DFT results

According to r2SCAN+SOC, TiWC<sub>2</sub> (P31m, #157) has a calculated band gap of 0.0 eV. According to r2SCAN+SOC, AgPt<sub>8</sub> (P-31m, #162) has a density of states within about 0.2 eV of the Fermi level of 1.299 states/eV per atom.